{"formula": "orthorhombic Y3ZnSn2", "sg": "Pnma", "xc": "r2SCAN", "Zn–Sn nearest-neighbor distance [Å]": 2.70, "Y–Zn nearest-neighbor distance [Å]": 2.91, "Y–Sn nearest-neighbor distance [Å]": 3.09}